## Mg6NiCrO8 (P4/mmm)
DFT-r2SCAN results
mean spins with what they induce (Ni): 1.68 μB
mean spins with what they induce (Cr): 3.6 μB

## TaCrAl (Imma)
DFT-r2SCAN results
remark: With all its spins parallel, the crystal lies 161 meV per spin above this order in r2SCAN, which is far less than in the model. So its spins don't follow the model, and none of these values can be relied on
mean spins with what they induce (Cr): 2 μB

## strontium manganese tin oxide Sr2Mn2SnO8 (#12)
r2SCAN+U results
mean spins with what they induce (Mn): 3 μB

## copper palladium oxide CuPdO2 (#53)
DFT-r2SCAN results
mean spins with what they induce (Cu): 0.84 μB

## CrO5PZn (#15)
r2SCAN+U results
mean spins with what they induce (Cr): 3 μB

## rubidium silver copper chloride Rb2AgCuCl6 (#139)
DFT-r2SCAN results
mean spins with what they induce (Cu): 0.26 μB

## Cl12NiRb4Sb (#65)
r2SCAN+U+rVV10 results
mean spins with what they induce (Ni): 1 μB

## MnIn(BO3)2 (P-1)
r2SCAN+U results
mean spins with what they induce (Mn): 4 μB

## CaIrO3-type F3NaNi
r2SCAN+U results
mean spins with what they induce (Ni): 2 μB

## NbO4Si (#141)
DFT-r2SCAN results
mean spins with what they induce (Nb): 1 μB

## TiTaO4 (I41md)
r2SCAN+U results
mean spins with what they induce (Ti): 1 μB

## NiAu2F8 (C2)
r2SCAN+U+rVV10 results
mean spins with what they induce (Ni): 2 μB

## potassium sodium cobalt bromide K3Na3CoBr8 (#166)
r2SCAN+U+rVV10 results
mean spins with what they induce (Co): 3 μB

## EuSi6 (Cmcm)
r2SCAN+U results
mean spins with what they induce (Eu): 7.17 μB

## Fe(CF3SO3)2·6H2O (#2)
r2SCAN+U+rVV10 results
mean spins with what they induce (Fe): 4 μB

## V3Cr2Pd intermetallic (#123)
DFT-r2SCAN results
mean spins with what they induce (Cr): 1.76 μB